With DFT (r2SCAN), we obtain for NiAl14 [No. 136] a per-atom electron population of the occupied Ni(3d) states of 8.9, a nickel 3d band centre (filled states only, Fermi level at zero) of -2.42 eV, a per-atom electron population of the occupied Al(3p) states of 2.1 and an aluminum 3p band centre (filled states only, Fermi level at zero) of -4.52 eV.